With ωB97M-V//r2SCAN+rVV10, we obtain for the reaction Hf(OCH3)* + 3 F* → Hf vacancy + HfF3(OCH3)(g) at a top Hf atom (originally bonded to 6 F) on (1̄11) surface of HfF₄ (periodic surface cell, 1.78 nm² in area) (remark: not checked against measurements) a desorption energy of the etch product of 3.24 eV.
With r2SCAN+rVV10//rev-vdW-DF2, we obtain for Mo(N(CH3)2)4 adsorbed on Mo(321) precovered with 3.0 N(CH3)2 per nm² (slab area 1.67 × 10⁻¹⁴ cm² per cell) (remark: the same calculation in rev-vdW-DF2 missed its lab check on clean surfaces) an adsorption energy (negative if bound) of -2.50 eV.
Calculations on selenium-doped 3C-SiC (F-43m) with [Se_C] = 7.6×10²⁰ cm⁻³ (1.56% of that sublattice) (periodically repeated neutral dopants, lattice constants fixed at the undoped r2SCAN values) with DFT-r2SCAN (remark: the same calculation in HSE06 missed its lab check) yield a change from spin-orbit coupling in the optical effective mass (undoped host with as many electrons in rigid bands) of 0.0 %.
Calculations on the insertion channel of the gas-phase SiH₂ + ReCl₅ reaction leading to Re(SiH₂Cl)Cl₄ with ωB97M-V//ωB97X-D3(BJ) (remark: this method missed its lab check on transition metals' reaction enthalpies; strong spin-orbit coupling is left out; the bond is only partly broken in the product) yield a reaction enthalpy at 298 K of -285.2 kJ/mol, a Gibbs energy of reaction at 100 °C and 1 bar of -228.6 kJ/mol, a Gibbs energy of reaction at 200 °C and 1 bar of -213.1 kJ/mol, a Gibbs energy of reaction at 300 °C and 1 bar of -197.6 kJ/mol and a Gibbs energy of reaction at 400 °C and 1 bar of -182.2 kJ/mol.
With ωB97M-V//r2SCAN+rVV10, we obtain for the ligand transfer F* + CF3COOH → CF3COO* + HF, which hands CF3COO to a top La atom (originally bonded to 9 F) on (0001) surface of LaF₃ (periodic surface cell, 1.33 nm² in area) (remark: not checked against measurements) an adsorption energy before reaction (negative if bound) of -1.09 eV, a reaction energy (from the separated reactants to the separated products) of -0.32 eV, a reaction energy (from the separated reactants to the adsorbed products, before desorption) of -0.98 eV and a desorption energy of the gaseous product of 0.66 eV.
Calculations on a substitutional Ba impurity at the Pb site in B1 lead selenide (at the chemical-potential limit giving the lowest formation energy, Δμ(Ba) = -3.44 eV, Δμ(Pb) = 0 eV (elemental references)) with r2SCAN+rVV10 with HSE06 band edges (remark: not checked against measurements) yield a formation energy with Fermi level at valence band top (charge 0) of 0.17 eV and a formation energy with Fermi level in mid gap of 0.17 eV.
With DFT (LDA), we obtain for B3 (zinc blende) ZnO with 4.17% of the anion sites substituted by S (Zn₄₈O₄₆S₂ supercell, zero stress) (remark: the same calculation in HSE06 missed its lab check) a calculated band gap (counting any defect levels) of 0.71 eV.
With HSE06 on r2SCAN geometries, we obtain for InP (F-43m) with Pb on 6.25% of the In sites (1.2×10²¹ cm⁻³) (periodic array of neutral dopants, at the undoped r2SCAN+rVV10 lattice, no spin-orbit coupling) (remark: not checked against measurements; its carriers are neither clearly free nor bound) a magnetic moment per dopant of 1 μB, a magnetic moment on Pb of 0.16 μB and a magnetic moment on Pb's neighbors of 0.42 μB.
Calculations on a shorted capacitor of wurtzite Al0.67Sc0.33N (0001) between Mo(110) electrodes (8 cation planes thick, ordered alloy with zigzag chains of the rarer cation, bcc Mo strained to fit the film, abrupt single-domain model, with Ru in place of the metal of the electrode's first plane at its top interface, polarized toward the top interface) with r2SCAN+rVV10 (remark: not checked against measurements) yield a mean out-of-plane polar cation-anion offset in the bulk of 0.50 Å.
Calculations on a free-standing (011) film of 8 cation layers cut from monoclinic (P21/c) HfO2 (with 5 H2O taken up on each face per 37 Å² cell) with r2SCAN+rVV10 (remark: not checked against measurements; some molecules are loosely bound and turn easily; sensitive to the arrangement of H; the k-mesh can miss a band edge) yield an electron affinity (from the bulk band edge, mean of both faces) of 1.23 eV.
With r2SCAN+rVV10//rev-vdW-DF2, we obtain for solid Cd(tmeda)(C8H4F3O2S)2 (C8H4F3O2S has SMILES O=C(C=C([O-])C(F)(F)F)c1cccs1) (molecular crystal, space group P21/c, 4 formula units per primitive cell) (remark: the same calculation in rev-vdW-DF2 missed its lab check on differences between like compounds) a static sublimation energy (no vibrations) of 201.6 kJ/mol and a sublimation enthalpy at 298 K (estimated as the static energy minus 2RT) of 196.7 kJ/mol.
Calculations on sulfur on the oxygen site near the a-HfO₂/1L-MoS₂ interface (1.2 Å into the amorphous HfO2 from interface 1, at a site bonded to 3 Hf, Fermi level at the VBM of monolayer MoS2, against orthorhombic S8 and O2 molecules) with HISS (remark: one site in one model; not checked against measurements) yield a formation energy (charge 0) of 2.78 eV.
Calculations on an In atom (with a share of the trapped electrons; neighbours O at 2.14, 2.15, 2.18, 2.24 and 2.39 Å; nearest metal In at 3.11 Å; 1.97 Å from the defect) at an O vacancy with one H 2.8 Å away (charge -1; as H on metal; the missing O was bonded to 4 In; the metals nearest to the vacant site are In at 1.7 Å, In at 2.0 Å, In at 2.2 Å, In at 2.4 Å and Ga at 3.4 Å) in amorphous phase of In-Ga-Zn-O with 3:2:1 cation stoichiometry with DFT-r2SCAN (remark: not checked against measurements; a learned potential made the glass; it may ionize in a larger cell; metals trap two of the electrons, and in HSE06 such forms are almost never as stable as charge +1; without the cell's charged background, about 0.2 eV higher per unit of positive charge; with the core hole its sign may differ) yield an initial-state In 1s binding-energy shift (relative to its element's mean in the defect-free film) of 0.17 eV and an initial-state In 1s binding-energy shift (relative to the same atom without the defect) of 0.15 eV.
Calculations on the reaction O-Si(OEt)3* + H2 → O-SiH(OEt)2* + EtOH (co-reactant's ligand exchange; following O-H* + Si(OEt)4 → O-Si(OEt)3* + EtOH; the grafted Si is bonded to one O of the surface) on OH-terminated α-cristobalite SiO₂(101) with 4.9 OH nm⁻² as single silanols (simulation box cross-sectional area: 1.63 nm2) with r2SCAN+rVV10 (remark: this method missed its lab check on barriers) yield an activation barrier (from the adsorbed state) of 2.05 eV, a transition-state energy (relative to the separated reactants) of 1.99 eV, a reverse barrier (from the adsorbed products) of 1.19 eV and an overall barrier (largest rise from any state to a later one, desorption included) of 2.05 eV.
Calculations on a substitutional Co impurity at the Zn site in wurtzite zinc oxide [P6₃mc] (defect charge +1, spin moment 4 μB, concentration 1·10²⁰ cm⁻³, neglecting scattering by free electrons and holes) with r2SCAN + T-matrix and Boltzmann transport (remark: this method missed its lab check on dopants that give free carriers; the defect's scattering is probably a little low; leaves out scattering by the defect's spin or reorientation; the change in the bonds probably reaches beyond the atoms calculated; the longest shear waves are probably too slow) yield a mean phonon-defect scattering rate from the force-constant change alone (0.5 THz) of 0.0077 ns⁻¹ and a mean phonon-defect scattering rate from the force-constant change alone (1 THz) of 0.097 ns⁻¹.
With HSE06 ΔSCF, we obtain for an N atom (bonded to 4 Ga at 1.91 to 1.97 Å; 2.4 Å from the defect's centre; 4.3 Å into the GaN from the interface at the Ga face (0001) of GaN) at interstitial H (charge -1; 2.9 Å into the GaN from the interface at the Ga face (0001) of GaN) in a stack of epitaxial Al₀.₂₅Ga₀.₇₅N constrained to the in-plane lattice of its GaN(0001) substrate (remark: atoms' shifts narrowly missed their lab check; one small model of the interface; the alloy is an ordered stand-in) a core-level N 1s binding-energy shift (relative to the mean line inside the GaN without the defect) of -0.79 eV.